Computed values

At the PBEsol level, Ag2Cd2I5Cl in Cm shows a calculated density of 5.415 g/cm^3, an average nearest-neighbour interatomic distance of 2.719 Å, a unit-cell edge length a of 18.20 Å, a b-axis lattice constant of 4.321 Å, a lattice constant c of 8.934 Å and a β angle of the conventional unit cell of 104.2 °.
At the r²SCAN level, SrPtCu in P-6m2 shows a calculated density of 8.564 g/cm^3, an average nearest-neighbour interatomic distance of 2.730 Å, a unit-cell edge length a of 4.276 Å, a lattice constant c of 4.240 Å and an average Cu-site bond length (3 nearest neighbors) of 2.469 Å.
According to r2SCAN+D3(BJ), ZrV2S3Se3 in P3m1 has a calculated density of 4.776 g/cm^3, an average nearest-neighbour interatomic distance of 2.492 Å, a unit-cell edge length a of 3.483 Å, a lattice constant c of 17.41 Å and an average V-site bond length (6 nearest neighbors) of 2.434 Å.
At the r²SCAN level, Zr4Ta4ZnAu3 in I4mm shows a calculated density of 12.72 g/cm^3, an average nearest-neighbour interatomic distance of 2.846 Å, a unit-cell edge length a of 4.874 Å, a lattice constant c of 19.18 Å and an average Zn-site bond length (14 nearest neighbors) of 3.083 Å.
At the r²SCAN level, SiGe5O12 in P1 shows a calculated density of 4.062 g/cm^3, an average nearest-neighbour interatomic distance of 1.707 Å, a unit-cell edge length a of 4.918 Å, a b-axis lattice constant of 7.436 Å, a lattice constant c of 7.516 Å and an avg. distance from Si to its 4 NNs of 1.624 Å.
At the r²SCAN level, V2N in Pnnm shows a calculated density of 6.223 g/cm^3, an average nearest-neighbour interatomic distance of 1.973 Å, a unit-cell edge length a of 4.455 Å, a b-axis lattice constant of 4.955 Å, a lattice constant c of 2.801 Å and an average V-site bond length (3 nearest neighbors) of 1.985 Å. As measured, V2N (P-31m) has a density of 5.99 g/cm³.
According to r²SCAN, YAu2Mg2 in I4/mmm has a calculated density of 8.277 g/cm^3, an average nearest-neighbour interatomic distance of 2.829 Å, a unit-cell edge length a of 4.090 Å, a lattice constant c of 12.75 Å and an average Mg-site bond length (8 nearest neighbors) of 2.814 Å.
According to r²SCAN, LaInS2 in R-3m has a calculated density of 4.539 g/cm^3, an average nearest-neighbour interatomic distance of 2.996 Å, a unit-cell edge length a of 4.255 Å, a lattice constant c of 22.25 Å and an average La-site bond length (6 nearest neighbors) of 2.904 Å.
According to r²SCAN, Cd4STe3 in P3m1 has a calculated density of 5.495 g/cm^3, an average nearest-neighbour interatomic distance of 2.725 Å, a unit-cell edge length a of 4.518 Å, a lattice constant c of 14.78 Å and an average Cd-site bond length (4 nearest neighbors) of 2.772 Å.
According to r2SCAN+rVV10, WPtS2Se2 in C2/m has a calculated density of 8.065 g/cm^3, an average nearest-neighbour interatomic distance of 2.441 Å, a unit-cell edge length a of 12.58 Å, a b-axis lattice constant of 3.485 Å, a lattice constant c of 6.309 Å and a β angle of the conventional unit cell of 116.5 °.
At the r²SCAN level, YZn2SbO6 in R3 shows a calculated density of 6.102 g/cm^3, an average nearest-neighbour interatomic distance of 2.004 Å, a unit-cell edge length a of 5.339 Å, a lattice constant c of 14.46 Å and an average Zn-site bond length (3 nearest neighbors) of 1.982 Å.
According to r²SCAN, Li2BeSnSe4 in I-4 has a calculated density of 4.118 g/cm^3, an average nearest-neighbour interatomic distance of 2.361 Å, a unit-cell edge length a of 5.857 Å, a lattice constant c of 10.75 Å and an average Sn-site bond length (4 nearest neighbors) of 2.548 Å.
According to r²SCAN, LiTiNO in P-6m2 has a calculated density of 3.515 g/cm^3, an average nearest-neighbour interatomic distance of 1.962 Å, a unit-cell edge length a of 3.399 Å, a lattice constant c of 4.005 Å and an average Ti-site bond length (5 nearest neighbors) of 1.978 Å.
At the r²SCAN level, In2AlBAs4 in Amm2 shows a calculated density of 5.118 g/cm^3, an average nearest-neighbour interatomic distance of 2.332 Å, a unit-cell edge length a of 3.989 Å, a b-axis lattice constant of 7.972 Å and a lattice constant c of 11.57 Å.
According to r²SCAN, BaMg2Cu in R3m has a calculated density of 3.499 g/cm^3, an average nearest-neighbour interatomic distance of 2.927 Å, a unit-cell edge length a of 4.799 Å, a lattice constant c of 17.81 Å and an average Cu-site bond length (7 nearest neighbors) of 2.893 Å.
According to r²SCAN, Ca2HgO3 in R-3m has a calculated density of 5.735 g/cm^3, an average nearest-neighbour interatomic distance of 2.166 Å, a unit-cell edge length a of 3.491 Å, a lattice constant c of 27.06 Å and an average Ca-site bond length (6 nearest neighbors) of 2.385 Å.
At the r²SCAN level, RuPtCuAl3 in I4/mmm shows a calculated density of 9.121 g/cm^3, an average nearest-neighbour interatomic distance of 2.573 Å, a unit-cell edge length a of 4.203 Å, a lattice constant c of 18.16 Å, an avg. distance from Ru to its 14 NNs of 2.767 Å and an avg. distance from Pt to its 14 NNs of 2.773 Å.
According to r²SCAN, TiRuGe in P6_3/mmc has a calculated density of 8.473 g/cm^3, an average nearest-neighbour interatomic distance of 2.558 Å, a unit-cell edge length a of 4.342 Å, a lattice constant c of 5.318 Å and an average Ru-site bond length (11 nearest neighbors) of 2.715 Å.
According to PBEsol, NaS in Cmce has a calculated density of 2.090 g/cm^3, an average nearest-neighbour interatomic distance of 2.467 Å, a unit-cell edge length a of 7.662 Å, a b-axis lattice constant of 7.810 Å, a lattice constant c of 5.847 Å and an average distance from the S site to its first coordination shell of 2.150 Å. Measurements on NaS (α, Na2O2 type, P-62m) find a density of 2.01 g/cm³.
At the r2SCAN+rVV10 level, Si3Te4 in R-3m shows a calculated density of 5.542 g/cm^3, an average nearest-neighbour interatomic distance of 2.746 Å, a unit-cell edge length a of 3.942 Å, a lattice constant c of 39.73 Å and an average Si-site bond length (6 nearest neighbors) of 2.814 Å.
At the r²SCAN level, HfAuSn in F-43m shows a calculated density of 12.15 g/cm^3, an average nearest-neighbour interatomic distance of 2.799 Å, a unit-cell edge length a of 6.465 Å and an average Au-site bond length (8 nearest neighbors) of 2.799 Å.
At the r²SCAN level, Pt2MgGa in P4/mmm shows a calculated density of 13.27 g/cm^3, an average nearest-neighbour interatomic distance of 2.683 Å, a unit-cell edge length a of 2.907 Å, a lattice constant c of 7.167 Å and an average Mg-site bond length (12 nearest neighbors) of 2.850 Å.
According to r²SCAN, B4PAsSb2 in Amm2 has a calculated density of 5.349 g/cm^3, an average nearest-neighbour interatomic distance of 2.088 Å, a unit-cell edge length a of 3.496 Å, a b-axis lattice constant of 6.993 Å, a lattice constant c of 9.972 Å and an average B-site bond length (4 nearest neighbors) of 2.150 Å.
At the r²SCAN level, SrYAl4 in F-43m (+0.5% biaxial strain in the (110) plane) shows a calculated density of 3.613 g/cm^3, an average nearest-neighbour interatomic distance of 2.997 Å, a minimum first-shell distance around Al of 2.822 Å, a maximum first-shell bond length around aluminum of 2.871 Å and a strain perpendicular to the (110) plane of -0.270 %.